Simulation summary

Ba$_2$OHI, film with its surfaces parallel to the (100) planes, about 12 Å thick (on the ordered crystal's own axes), with Ca for the outermost Ba by r2SCAN -> theoretical smallest direct gap 3.865 eV